First-principles data

compound	space group	case	functional	remark	result
α-AlF3, (11-20) surface	-	ligand transfer F* + Sn(acac)2 → acac* + SnF(acac), which hands acac to a top Al atom (originally bonded to 5 F), 1.39 nm² supercell	r2SCAN+rVV10	the saddle may be that of another motion	zero-point correction to the activation barrier from the adsorbed state -0.02 eV; zero-point correction to the apparent activation barrier, measured from the separated reactants 0.00 eV
monoclinic HfO2	P21/c	bromine dopant on an oxygen site, O site with 3 Hf ligands, mean bond length 2.08 Å, net spin moment 0 μB when the charge is +5 and 1 μB when it is +4	DD-r2SCAN	it has rearranged away from the named sites; a lower electronic state was found; one charge is never the lowest (negative U); an unsure charge correction; such values missed their lab check	FWHM at 0 K of the luminescence from electron capture by a centre of charge +5 0.73 eV
Cu(111): H2O2* → 2 OH*	-	-	non-spin-polarized r2SCAN+rVV10//rev-vdW-DF2 in VASP	the same calculation in rev-vdW-DF2 missed its lab check; these minima needn't be the lowest	forward activation energy from the local minimum immediately preceding the transition state 0.010 eV; reverse activation energy relative to the adjacent product-side local minimum 3.772 eV
hydroxylated monoclinic ZrO2(-111), with 4.5 bridging OH per nm²	-	HfCl4 adsorbed on a full inhibitor layer of trimethoxy(propyl)silane (bound by Si(nPr)(OMe)3 + H* → SiC5H13O2* + CH4O; 2.3 per nm²), less one molecule per cell,, 1.33 nm² cell	transition-state theory on rev-vdW-DF2//r2SCAN+rVV10	not checked against measurements; with estimated vibrations	molecular desorption activation energy from the local Arrhenius slope at 250 °C 2.61 eV; log10[k_des,mol (s⁻¹)] at 150 °C -13.8; log10[k_des,mol (s⁻¹)] at 250 °C -7.8; log10[k_des,mol (s⁻¹)] at 350 °C -3.8
gaseous NO⁺	-	singlet, cation of: nitric oxide	ωB97X-D3(BJ)	-	zero point energy (ZPE) 0.157 eV; harmonic wavenumber (ω_e) 2528 cm⁻¹
gaseous Ti(CF3)Cl3	-	name: trichloro(trifluoromethyl)titanium	ωB97M-V without VV10//ωB97X-D3(BJ)	-	dipole moment μ 1.56 D
hydroxylated bixbyite In2O3(111) (3.4 bridging OH nm⁻²)	-	reaction O-H* + Hf(NMe2)4 → O-Hf(NMe2)3* + HNMe2 (first ligand exchange), 1.78 nm² supercell	r2SCAN+rVV10	this method missed its lab check on barriers; a barrierless path may exist; a lower path may exist	activation barrier from the adsorbed state 0.16 eV; ΔE_TS with reactants at infinite separation as reference -2.07 eV; reverse activation energy from the adsorbed products 0.14 eV; E_a,overall incl. desorption (largest energy increase from any state to a later one) 0.34 eV
a free-standing (011) film of 8 cation layers cut from monoclinic (P21/c) Hf0.5Zr0.5O2	-	Hf and Zr in alternate planes, with 1 × (O replaced by 2 F) on each face per 38 Å² cell	r2SCAN+rVV10	not checked against measurements	mean metal–ligand bond distance ⟨d⟩ in metal layer 7 numbered from the termination with the higher vacuum level 2.128 Å; mean metal–ligand bond distance ⟨d⟩ in metal layer 8 numbered from the termination with the higher vacuum level 2.081 Å
a Si dangling bond (backed by three N) near the interface of Si3N4 on the polar faces of Al0.25Ga0.75N	-	5.1 Å into the amorphous Si3N4 from interface 2, the N face, (000-1), of Al0.25Ga0.75N against Si3N4, total charge 0, reaction: Si• + H2 → Si-H + H	HISS	one path at one site in one model; not checked against measurements	energy change from the isolated neutral dangling bond and gaseous H2 to the initial state 0.36 eV; transition-state energy relative to the isolated neutral dangling bond and gas-phase H2 0.81 eV; energy change from the isolated neutral dangling bond and gaseous H2 to the final state 0.60 eV; ΔE of reaction, isolated reactants to isolated products 0.43 eV
CoSi(100) slab with one Cu atom substituted at the Co site 0.9 Å below its Co/Si-terminated surface	-	-	r2SCAN+rVV10 on rescaled rev-vdW-DF2 geometries	the same calculation in rev-vdW-DF2 missed its lab check on pure metals; the slab may have a lower magnetic state	energy of the impurity at this site relative to the same kind of site 4.3 Å deep (negative means more stable here) -0.39 eV
a single Co adatom on Rh(111)	-	-	transition-state theory on RPBE with PBEsol's prefactor	the same calculation in r2SCAN+rVV10 missed its lab check on barriers; only a scale, as the barrier is under 3 kT	single-path hopping rate in the most favourable direction at 400 °C 2e+11 s⁻¹
gas-phase dissociative electron attachment e⁻ + Zn(Me-amd)2 → Zn(Me-amd)⁻ (rearranged) + Me-amd	-	Me-amd: N,N'-dimethylacetamidinato	ωB97M-V//ωB97X-D3(BJ)	not checked against measurements	thermodynamic threshold energy at 0 K 2.34 eV